Crystal & System & Functional & Remark & Mean reaction energy per molecule [eV] \\
\hline
pristine TiN(100) & full inhibitor layer of (dimethylamino)dimethyl(octyl)silane (bound by SiMe2(nOct)(NMe2) → SiC12H28N* + ½ H2), 1.78 nm² surface unit cell, packing density 1.1 molecules/nm² & r2SCAN+rVV10 & this method missed its lab check on layers' densities and losses; this layer may not form & -1.31 \\